DFT (r2SCAN) gives the (110) surface of rutile NbO2 (P42/mnm) a γ_surf of 1.10 J/m².
DFT (r2SCAN) predicts that the (121) surface of TaNb4Fe4Ge4 (I4/m) has a γ_surf of 2.09 J/m².
DFT (r2SCAN) gives a (211) slab of cubic LiH (F-43m) a γ_surf of 0.67 J/m².
DFT (r2SCAN) predicts that a (0001) slab of rhombohedral Sc3HfH8 (R-3m) has a γ_surf of 0.98 J/m².
DFT (r2SCAN) gives a (01-12) slab of trigonal SrYMgZr2N5 (P3m1) (remark: may be polar) a γ_surf of 1.26 J/m².
DFT (r2SCAN) gives a (221) slab of monoclinic Ca2HfRuO6 (Cc) a γ_surf of 1.48 J/m².
DFT (r2SCAN) predicts that the (10-12) surface of La2BiS (P63/mmc) has a γ_surf of 0.78 J/m².
DFT (r2SCAN) predicts that a (11-20) slab of hexagonal Nb3Mn3ZnSi2 (P-62c) has a γ_surf of 2.37 J/m².
r2SCAN+rVV10 gives a (311) slab of cubic VSCl (F-43m) a γ_surf of 0.56 J/m².
DFT (r2SCAN) predicts that the (131) surface of K2Na2VMo3O12 (Fmmm) has a γ_surf of 0.65 J/m².
DFT (r2SCAN) predicts that a (105) slab of tetragonal Mo5B3 (I4/mcm) has a γ_surf of 3.33 J/m².
DFT (r2SCAN) gives the (113) surface of Fe2Ir4ZnAl (P4/mmm) a γ_surf of 2.64 J/m².
DFT (r2SCAN) predicts that the (221) surface of Pt2Ga3Si (Pn-3m) has a γ_surf of 1.11 J/m².
DFT (r2SCAN) gives the (1-11) surface of Sc2Fe (P-1) (remark: perhaps lowered by a distortion) a γ_surf of 1.40 J/m².
r2SCAN+rVV10 predicts that the (100) surface of MgPtTe (F-43m) has a γ_surf of 0.93 J/m².
DFT (r2SCAN) gives a (201) slab of orthorhombic MgFe4P2 (Pnnm) a γ_surf of 1.65 J/m².
r2SCAN+rVV10 gives the (10-15) surface of In2TeSe (P-6m2) a γ_surf of 0.45 J/m².
DFT (PBEsol) predicts that a (111) slab of monoclinic FeNi3GaGe3 (Pm) has a γ_surf of 1.56 J/m².
DFT (r2SCAN) predicts that a (110) slab of tetragonal MgAl2O4 (I-42m) has a γ_surf of 1.16 J/m². When MgAl2O4 (spinel, Fd-3m) is measured, the mean surface energy is 1.8 J/m² (surface enthalpy, derived indirectly, oxide melt solution calorimetry).
r2SCAN+rVV10 predicts that a (201) slab of orthorhombic CsRbCu4F12 (Pmn21) (remark: may be polar) has a γ_surf of 0.64 J/m².
DFT (r2SCAN) predicts that a (100) slab of tetragonal NbMoMnB2 (P4/mbm) has a γ_surf of 3.04 J/m².
DFT (r2SCAN) gives a (111) slab of cubic TlCuF6 (Fm-3m) a γ_surf of 0.59 J/m².
DFT (r2SCAN) gives a (11-20) slab of gamma-MoC a γ_surf of 3.57 J/m².
r2SCAN+rVV10 predicts that a (114) slab of tetragonal Ba2Zn2Be2Mn2As2Te5 (I-4m2) has a γ_surf of 0.88 J/m².
DFT (r2SCAN) predicts that the (010) surface of BN (Amm2) has a γ_surf of 0.48 J/m².
DFT (r2SCAN) predicts that a (31-1) slab of monoclinic W2Al4Si (P2/m) has a γ_surf of 2.00 J/m².
r2SCAN+rVV10 gives a (010) slab of monoclinic Cu2MgGeSe4 (Pc) a γ_surf of 0.46 J/m².
r2SCAN+U gives a (010) slab of orthorhombic MnFe6In3GaTiO18 (Pnn2) (remark: may be polar) a γ_surf of 0.98 J/m².
DFT (r2SCAN) gives a (10-1) slab of monoclinic Cd6BeNiCr16S32 (Cm) (remark: may be polar) a γ_surf of 0.91 J/m².
DFT (r2SCAN) gives the (111) surface of ScFe4Ga8 (I4/mmm) a γ_surf of 1.28 J/m².
DFT (r2SCAN) predicts that a (100) slab of orthorhombic LuReN3 (Pnma) has a γ_surf of 1.37 J/m².
DFT (r2SCAN) predicts that a (110) slab of L21 Fe2TaAl (spin polarisation off) has a γ_surf of 3.23 J/m².